Computed values

formula & space group & case & method & remark & result & observed \\
\hline
GeSc$_{4}$Te$_{7}$ & No. 164 & - & DFT (LDA) & - & mean electron mass 0.60 m_e & - \\
GaScAl$_{2}$O$_{6}$ & No. 146 & (0001)-plane biaxial strain: +2% & DFT-PBEsol & - & volume 9.7 Å³/atom & - \\
YAl$_{2}$GaO$_{6}$ & No. 146 & - & DFT (LDA) & doubtful: it includes the strain energy of another functional's geometry & energy of formation -3.17 eV/atom & - \\
TiSnS$_{4}$ & - & nanosheet & RPBE & - & ionization energy 6.37 eV & - \\
InGa$_{3}$O$_{6}$ & No. 8 & at p = 12 GPa & DFT-PBEsol & doubtful & hole mass (harmonic mean over directions) 0.893 m_e & - \\
fcc Pt & - & at p = 4 GPa & DFT-r2SCAN & - & lattice constant a 3.925 Å; density 21.43 g/cm³; mean distance to the nearest neighbour 2.776 Å; shortest distance from Pt to its first shell of neighbours 2.776 Å; longest distance from Pt to its first shell of neighbours 2.776 Å; change in volume -1.401 % & Pt (cubic, Fm-3m) at ambient pressure: a = 3.92 Å, density = 21450 kg/m³ (293 K) \\
Ag$_{3}$ClBr$_{2}$ & No. 164 & - & DFT-PBE & - & mean electron mass 0.21 m_e & - \\
Cd$_{4}$HgSe$_{5}$ & No. 156 & P3m1 configuration, 20% heteroatomic pairs & DFT (LDA) & - & energy of formation -0.46 eV/atom & - \\